DFT results

## GeSiO4 [P-421m], +0.8% biaxial strain in the (001) plane
PBEsol results
electron effective mass: 0.33 m_e

## Ag2LiPt5 [I4/mmm]
PBEsol results
formation energy: -0.16 eV/atom